Computed values

low-density amorphous InGaZnO4 (5.24 g/cm³), O atom (neighbours Ga at 1.94 Å (which has 5 O), In at 2.16 Å (6 O), In at 2.20 Å (4 O), In at 2.21 Å (5 O); 3.19 Å from the defect) at an O vacancy holding one H (charge 0; as H on metal; the missing O was bonded to 1 In, 1 Ga and 1 Zn; nearest metals Ga at 1.9 Å, Zn at 2.3 Å, In at 2.3 Å, Zn at 2.7 Å and In at 3.2 Å) / HSE06 on r2SCAN geometries (remark: a learned potential made the glass; it may ionize in a larger cell; this form is never the stable one in HSE06) / s contribution to the local spin moment in the PAW sphere: 0.010 electrons / p-projected spin density integrated over the atomic PAW sphere: 0.048 electrons